Calculated properties

When the gas-phase reaction SiH(CH₃)₃ + PH₃ → CH₃SiH(CH₃)PH₂ + CH₄ is calculated with PW6B95-D3(BJ)//ωB97X-D3(BJ) (remark: the same calculation in ωB97M-V missed its lab check on activation energies), the activation enthalpy at 298 K (from separated reactants, singlet path) is 268.5 kJ/mol. When the gas-phase protolysis Ni(EtCp)2 + HCOOH → Ni(EtCp)(HCOO) + EtCpH (EtCpH: 1-ethylcyclopentadiene) is calculated with r2SCAN-D4//ωB97X-D3(BJ) (remark: the same calculation in ωB97M-V missed its lab check on activation energies; the saddle lies below the separated products), the activation enthalpy at 298 K (from separated reactants, triplet path) is 38.2 kJ/mol.